hydrolytic cleavage of the Si-C linkage of Si(OH)<sub>3</sub>-CH<sub>2</sub>F by H<sub>3</sub>O⁺(aq) (cluster model, low-k film as deposited or plasma-treated), 3 additional explicit waters, etchant concentration 1 mol/L, associative mechanism, alternative to the lowest-energy path located / ωB97M-V/C-PCM//B3LYP-D4 (remark: this method missed its lab check; probably too high, as the hydronium must stay beside the bond) / ΔG‡ at 25 °C (maximum rise in G from the reactants or any prior minimum) 200.1 kJ/mol
F⁻-induced Si–Si bond scission in the silicon model cluster Si(OH)<sub>3</sub>–Si(SiH<sub>3</sub>)<sub>3</sub> in water, explicit solvation by 3 further H2O, 1 mol dm⁻³ etchant, by an associative mechanism / ωB97M-V/C-PCM//B3LYP-D4 (remark: this method missed its lab check) / ΔG‡ at 25 °C (maximum rise in G from the reactants or any prior minimum) 39.4 kJ/mol / log₁₀(k<sub>TST</sub>/s⁻¹) per bond (25 °C, [etchant] = 1 M) 5.9
aqueous reaction of water with the ZrO<sub>2</sub> model cluster Zr(OH)F<sub>2</sub>-OZr(OH)<sub>3</sub> that breaks the Zr–O bond, microsolvated by 3 additional waters, hydrolysis in pure water / LC-ωPBE-D3(BJ)/SMD//B3LYP-D4 (remark: this method missed its lab check; the metal has fewer neighbors than in many solids, so may react far more easily than its film; the metal may hold too few waters; ωB97M-V's barriers on metals are below measured ones; forms with a further bridge, which can be much lower, were left out) / ΔG‡ at 25 °C (maximum rise in G from the reactants or any prior minimum) 52.3 kJ/mol / log10 of the reaction rate per bond in 1/s from the Eyring equation for pure water at 25 °C 3.6
breaking of the Mo-O bond in a cluster model of MoO<sub>3</sub>, MoO<sub>2</sub>(OH)-OMoO<sub>2</sub>OH, on reaction with HCl in the aqueous phase, 3 additional explicit water molecules, 1 M preassociated etchant, incoming ligand binds to the metal first / r²SCAN-D4/SMD//B3LYP-D4 (remark: this method missed its lab check; the metal has fewer neighbors than in many solids, so may react far more easily than its film; the metal may hold too few waters; ωB97M-V's barriers on metals are below measured ones; forms with a further bridge, which can be much lower, were left out) / ΔG‡ at 25 °C (maximum rise in G from the reactants or any prior minimum) 34.7 kJ/mol / log10 of the pseudo-first-order Eyring rate constant per bond in s⁻¹ at 25 °C and 1 mol/L preassociated etchant 6.7
aqueous oxidation of the Si-P bond of Si(OH)3-PH2 (a cluster model of phosphorus-doped silicon) by HO2⁻, microsolvated by 3 additional H2O, etchant at 1 M, multistep oxidative route, not the lowest identified / LC-ωPBE-D3(BJ)/SMD//B3LYP-D4 (remark: this method missed its lab check) / ΔG‡ at 25 °C (maximum rise in G from the reactants or any prior minimum) 82.7 kJ/mol
Si-Si bond of SiH<sub>2</sub>-Si on an edge of an H-terminated ten-atom silicon cluster (a (100) surface model), oxidized by H<sub>2</sub>O<sub>2</sub> in the presence of HCl in water, 3 extra explicit H2O, preassociated etchant at 1 mol/L, concerted oxidation / LC-ωPBE-D3(BJ)/SMD//B3LYP-D4 (remark: this method missed its lab check) / ΔG‡ at 25 °C (maximum rise in G from the reactants or any prior minimum) 148.9 kJ/mol / log10 of the pseudo-first-order Eyring rate constant per bond in s⁻¹ at 25 °C and 1 mol/L preassociated etchant -13.3
the aqueous cleavage of the In-P bond of In(OH)2(H2O)-PH2 (a cluster model of InP) by OH⁻, 1 further explicit water, etchant at 1 mol/L, a second alternative to the lowest path found, hydrolysis / PBE0-D3(BJ)/SMD//B3LYP-D4 (remark: this method missed its lab check; the metal has fewer neighbors than in many solids, so may react far more easily than its film; the metal may hold too few waters; with so few waters the barrier may be far off; ωB97M-V's barriers on metals are below measured ones) / ΔG‡ at 25 °C (maximum rise in G from the reactants or any prior minimum) 118.2 kJ/mol
aqueous-phase rupture of the Si–O linkage in Si(OSiH<sub>3</sub>)(OH)F-OSiH<sub>3</sub>, a cluster mimicking SiO<sub>2</sub>, by HF<sub>2</sub>⁻ in the presence of NH<sub>4</sub>⁺, explicit solvation by 3 extra waters, 1 molar etchant in preassociated form, associative channel, distinct from the lowest channel identified / ωB97M-V/SMD//B3LYP-D4 (remark: this method missed its lab check) / ΔG‡ at 25 °C (maximum rise in G from the reactants or any prior minimum) 47.2 kJ/mol
the aqueous cleavage of the Si-C bond of SiF3-CH2SiH3 (a cluster model of SiC or SiCO) by H3PO4, 3 further explicit waters, etchant at 1 mol/L, an alternative to the lowest path found, associative path / ωB97M-V/SMD//B3LYP-D4 (remark: this method missed its lab check) / ΔG‡ at 25 °C (maximum rise in G from the reactants or any prior minimum) 160.0 kJ/mol
acidic Si–O hydrolysis (cluster: Si(CH<sub>3</sub>)(OH)<sub>2</sub>-OSiH<sub>3</sub>, model for: low-k SiCOH, etchant: aq. H<sub>3</sub>O⁺), +1 explicit H2O, [etchant] = 1 M, associative route / ωB97M-V/C-PCM//B3LYP-D4 (remark: this method missed its lab check; with so few waters the barrier may be far off) / ΔG‡ at 25 °C (maximum rise in G from the reactants or any prior minimum) 66.9 kJ/mol / log₁₀(k<sub>TST</sub>/s⁻¹) per bond (25 °C, [etchant] = 1 M) 1.1
the aqueous cleavage of the Al-N bond of Al(NH2)2(NH3)-NHAl(NH2)2(NH3) (a cluster model of AlN) by HCl, 3 further explicit waters, etchant at 1 mol/L, its parts already together, direct path with no adduct / ωB97M-V/SMD//B3LYP-D4 (remark: this method missed its lab check; the metal has fewer neighbors than in many solids, so may react far more easily than its film; the metal may hold too few waters; ωB97M-V's barriers on metals are below measured ones; forms with a further bridge, which can be much lower, were left out) / ΔG‡ at 25 °C (maximum rise in G from the reactants or any prior minimum) 101.1 kJ/mol / log10 of the pseudo-first-order Eyring rate constant per bond in s⁻¹ at 25 °C and 1 mol/L preassociated etchant -4.9
aqueous reaction of H<sub>2</sub>O<sub>2</sub> with Ge(OH)F<sub>2</sub>-GeH<sub>3</sub> (a model cluster for germanium) that oxidizes the Ge–Ge bond, 3 further explicit waters, etchant at 1 mol/L, a second alternative to the lowest path found, multistep oxidation / LC-ωPBE-D3(BJ)/SMD//B3LYP-D4 (remark: this method missed its lab check; ωB97M-V's barriers for Ge and SiGe are far above those from measured etch rates) / ΔG‡ at 25 °C (maximum rise in G from the reactants or any prior minimum) 158.9 kJ/mol
aqueous oxidation of the Ge-Ge bond of Ge(OGeH3)(GeH3)2-GeH3 (a cluster model of germanium under its native oxide) by HO2⁻, 3 additional explicit water molecules, 1 M etchant, stepwise oxidation / ωB97M-V/C-PCM//B3LYP-D4 (remark: this method missed its lab check; ωB97M-V's barriers for Ge and SiGe are far above those from measured etch rates) / ΔG‡ at 25 °C (maximum rise in G from the reactants or any prior minimum) 70.9 kJ/mol / log₁₀(k<sub>TST</sub>/s⁻¹) per bond (25 °C, [etchant] = 1 M) 0.4
Si–N bond cleavage by F⁻ in the silicon nitride cluster model SiF<sub>3</sub>-N(SiH<sub>3</sub>)<sub>2</sub> in aqueous solution, explicit solvation by 2 further H2O, 1 mol dm⁻³ etchant, by an associative mechanism / ωB97M-V/C-PCM//B3LYP-D4 (remark: this method missed its lab check; ωB97M-V's Si-N barriers are far below those from measured etch rates) / ΔG‡ at 25 °C (maximum rise in G from the reactants or any prior minimum) 56.8 kJ/mol / log₁₀(k<sub>TST</sub>/s⁻¹) per bond (25 °C, [etchant] = 1 M) 2.8
the aqueous cleavage of the B-O bond of [BF3-OSiH3]⁻ (a cluster model of borosilicate glass) by water (helped by H3PO4), 3 further explicit waters, etchant at 1 mol/L, direct path with no adduct / PBE0-D3(BJ)/SMD//B3LYP-D4 (remark: this method missed its lab check) / ΔG‡ at 25 °C (maximum rise in G from the reactants or any prior minimum) 130.5 kJ/mol / log₁₀(k<sub>TST</sub>/s⁻¹) per bond (25 °C, [etchant] = 1 M) -10.1
NH<sub>3</sub>-facilitated reaction of water with SiH(OH)<sub>2</sub>-SiH<sub>3</sub> (a silicon cluster model) that breaks the Si–Si bond in aqueous solution, explicit solvation by 3 further H2O, 1 mol dm⁻³ etchant, by an associative mechanism / PBE0-D3(BJ)/SMD//B3LYP-D4 (remark: this method missed its lab check) / ΔG‡ at 25 °C (maximum rise in G from the reactants or any prior minimum) 49.7 kJ/mol / log₁₀(k<sub>TST</sub>/s⁻¹) per bond (25 °C, [etchant] = 1 M) 4.1
reaction of GaF<sub>2</sub>(H<sub>2</sub>O)–OGa(OH)<sub>2</sub>(H<sub>2</sub>O) (model compound for Ga<sub>2</sub>O<sub>3</sub>) with HF and the H<sub>3</sub>O⁺ ion that cleaves the Ga–O linkage in water, 3 additional explicit water molecules, 1 M preassociated etchant, incoming ligand binds to the metal first / ωB97M-V/C-PCM//B3LYP-D4 (remark: this method missed its lab check; the metal has fewer neighbors than in many solids, so may react far more easily than its film; the metal may hold too few waters; ωB97M-V's barriers on metals are below measured ones; forms with a further bridge, which can be much lower, were left out) / ΔG‡ at 25 °C (maximum rise in G from the reactants or any prior minimum) 63.0 kJ/mol / log10 of the pseudo-first-order Eyring rate constant per bond in s⁻¹ at 25 °C and 1 mol/L preassociated etchant 1.8
aqueous cleavage of the Ge-O bond of Ge(GeH3)3-OGeH3 (a cluster model of germanium's native oxide) by acid hydrolysis with H3O⁺, explicit solvation by 3 further H2O, 1 mol dm⁻³ etchant, by an associative mechanism / r²SCAN-D4/SMD//B3LYP-D4 (remark: this method missed its lab check; rough, as its top isn't a saddle) / ΔG‡ at 25 °C (maximum rise in G from the reactants or any prior minimum) 43.1 kJ/mol / log₁₀(k<sub>TST</sub>/s⁻¹) per bond (25 °C, [etchant] = 1 M) 5.2
Ga–O bond cleavage in the gallium silicate cluster model [Ga(OH)<sub>3</sub>–OSi(OH)<sub>3</sub>]⁻ by aqueous H<sub>3</sub>PO<sub>4</sub>, microsolvated by 3 extra waters, 1 mol/L etchant, metal binds the entering ligand first / PBE0-D3(BJ)/SMD//B3LYP-D4 (remark: this method missed its lab check; the metal has fewer neighbors than in many solids, so may react far more easily than its film; the metal may hold too few waters; ωB97M-V's barriers on metals are below measured ones; forms with a further bridge, which can be much lower, were left out) / ΔG‡ at 25 °C (maximum rise in G from the reactants or any prior minimum) 38.8 kJ/mol / log₁₀(k<sub>TST</sub>/s⁻¹) per bond (25 °C, [etchant] = 1 M) 6.0
HF<sub>2</sub>⁻-induced Si–O bond scission in Si(CH<sub>3</sub>)(OH)<sub>2</sub>–OSiH<sub>3</sub> (low-k OSG cluster model) in aqueous solution, +1 explicit H2O, [etchant] = 1 M, associative route / PBE0-D3(BJ)/SMD//B3LYP-D4 (remark: this method missed its lab check; with so few waters the barrier may be far off) / ΔG‡ at 25 °C (maximum rise in G from the reactants or any prior minimum) 59.2 kJ/mol / log₁₀(k<sub>TST</sub>/s⁻¹) per bond (25 °C, [etchant] = 1 M) 2.4
the aqueous cleavage of the Si-N bond of Si(CH3)(OH)2-NHSiH3 (a cluster model of SiCN) by water (helped by NH3), 3 further explicit waters, etchant at 1 mol/L, an alternative to the lowest path found, associative path / r²SCAN-D4/SMD//B3LYP-D4 (remark: this method missed its lab check; ωB97M-V's Si-N barriers are far below those from measured etch rates) / ΔG‡ at 25 °C (maximum rise in G from the reactants or any prior minimum) 79.8 kJ/mol
water-induced rupture of the Ge–Ge bond in the model germanium cluster GeH<sub>2</sub>(OH)-GeH<sub>3</sub> with the aid of H<sub>3</sub>PO<sub>4</sub> in aqueous medium, direct reaction in 1 M etchant without forming an adduct, 3 extra explicit solvent waters / PBE0-D3(BJ)/SMD//B3LYP-D4 (remark: this method missed its lab check; ωB97M-V's barriers for Ge and SiGe are far above those from measured etch rates) / ΔG‡ at 25 °C (maximum rise in G from the reactants or any prior minimum) 149.1 kJ/mol / log₁₀(k<sub>TST</sub>/s⁻¹) per bond (25 °C, [etchant] = 1 M) -13.3
the aqueous cleavage of the Si-O bond of Si(OSiH3)3-OH (a cluster model of SiO2) by water (helped by H2PO4⁻), 3 further explicit waters, etchant at 1 mol/L, associative path / LC-ωPBE-D3(BJ)/SMD//B3LYP-D4 (remark: this method missed its lab check) / ΔG‡ at 25 °C (maximum rise in G from the reactants or any prior minimum) 58.8 kJ/mol / log₁₀(k<sub>TST</sub>/s⁻¹) per bond (25 °C, [etchant] = 1 M) 2.5
reaction SiF<sub>3</sub>-SiH(SiH<sub>3</sub>)<sub>2</sub> + H2O (Si-Si cleavage, aqueous, Si cluster model), pure water, 3 explicit water molecules added, via the associative pathway / ωB97M-V/C-PCM//B3LYP-D4 (remark: this method missed its lab check) / ΔG‡ at 25 °C (maximum rise in G from the reactants or any prior minimum) 94.6 kJ/mol / log10 of the reaction rate per bond in 1/s from the Eyring equation for pure water at 25 °C -3.8